Calculated properties

We ran DFT-LDA on tetragonal potassium lanthanum titanium oxide (KLaTi$_2$O$_6$) in P4/mmm (shear strain of +3.6% between the [100] and [001] directions) and found that its energy relative to the unstrained structure is 5.059 meV per atom and its shear stress component is 3.874 GPa.